LDA predicts that neutral Ca_i in BaCaZnS3 [Cmcm] (36-atom supercell) (remark: doubtful) has a M_tot per cell of 0.246 Bohr magnetons and a largest single-site spin moment (m_max) of 0.026 Bohr magnetons.